DFT results

formula, case, theory, remark, result
bare TiN(100), "reaction HfCl4 → HfCl3* + Cl* at a full inhibitor layer of acetylacetone (enol) (bound by Hacac → C5H7O2* + ½ H2; 3.4 per nm²), less one molecule per cell,, 1.78 nm² cell, gas at 10 Pa", transition-state theory on r2SCAN+rVV10, "not checked against measurements; from a constrained structure, not a true saddle; the rate leaves out the wait in a deeper state, so may be far too fast; the top may be a constrained point on the way into the layer; with estimated vibrations", "lg(k_rev/s⁻¹), T = 250 °C -6.2"
amorphous SiO2 with 4.1 OH per 100 Å² of surface, "reaction O-[C3H9Si]* + Ir(MeCp)(chd) → O-Ir(chd)* + [C3H9Si]MeCp (Ir(MeCp)(chd) = (1,3-cyclohexadiene)(methylcyclopentadienyl)iridium) at a full inhibitor layer of (dimethylamino)trimethylsilane (bound by SiMe3(NMe2) + H* → SiC3H9* + C2H7N; 2.8 per nm²), 1.45 nm² cell, gas at 10 Pa", transition-state theory on HSE06-D3(BJ)//r2SCAN+rVV10, "not checked against measurements; from a constrained structure, not a true saddle; one patch of a glass that a learned potential made; the slab has a lower form; with estimated vibrations", log10 of the rate constant from the adsorbed state in s⁻¹ at 250 °C -31.9
pristine Ru(0001), "reaction Ru(acac)3 → C15H20O6Ru* + H* (by C-H scission; Ru(acac)3 = tris(acetylacetonato)ruthenium) at a full inhibitor layer of bis(dimethylamino)dimethylsilane (bound by SiMe2(NMe2)2 → SiC6H17N2* + ½ H2; 1.9 per nm²), less one molecule per cell,, 1.57 nm² cell, gas at 10 Pa", transition-state theory on r2SCAN+rVV10, "not checked against measurements; from a constrained structure, not a true saddle; the top may be a constrained point on the way into the layer; with estimated vibrations", "Arrhenius activation energy of the reaction from the adsorbed state at 250 °C 0.84 eV; log10 A (s⁻¹), reaction from the adsorbed state, 250 °C 12.1; log10 of the rate constant from the adsorbed state in s⁻¹ at 250 °C 4.0; lg(k_rev/s⁻¹), T = 250 °C -5.3; decadic logarithm of the reaction probability per incident molecule at 250 °C -3.8"
pristine W(110), "MoCl5 adsorbed on a full inhibitor layer of 1-octanethiol (bound by OctSH → C8H17S* + ½ H2; 6.1 per nm²), less one molecule per cell,, 1.48 nm² cell, gas at 10 Pa", transition-state theory on r2SCAN+rVV10, "not checked against measurements; it binds more strongly between the inhibitors; the adsorbed precursor is ionized, so this holds only at about one per cell; with estimated vibrations", "log10(equilibrium coverage) of the molecularly adsorbed species at 400 °C, as a fraction of sites and with reactions neglected -4.4"
amorphous HfO2 with 6.7 OH per nm², "trimethylindium adsorbed on a full inhibitor layer of butanethiol (bound by BuSH + OH* → C4H9S* + H2O; 3.3 per nm²), 1.19 nm² cell", transition-state theory on ωB97M-V//r2SCAN+rVV10, not checked against measurements; one patch of a glass that a learned potential made; with estimated vibrations, Arrhenius parameter Ea of molecular desorption at 250 °C 0.93 eV; log10 of the molecular desorption rate constant in s⁻¹ at 150 °C 8.0; log10 of the molecular desorption rate constant in s⁻¹ at 250 °C 10.1; log10 of the molecular desorption rate constant in s⁻¹ at 350 °C 11.5
pristine Cu(111), "reaction C4H9S* + H2O → Et2S + OH* at a full inhibitor layer of diethyl sulfide (bound by Et2S → C4H9S* + ½ H2; 2.7 per nm²), 1.48 nm² cell", r2SCAN+rVV10, -, H–C separation at the saddle point for the bond that forms 1.53 Å; O–H separation at the saddle point for the bond that breaks 1.13 Å; C–Cu separation at the saddle point for the bond that breaks 2.53 Å; S–Cu separation at the saddle point for the bond that breaks 2.28 Å; lower bound for the imaginary normal-mode frequency of the first-order saddle point 634 cm-1; ΔZPE‡ relative to the separated reactants -0.03 eV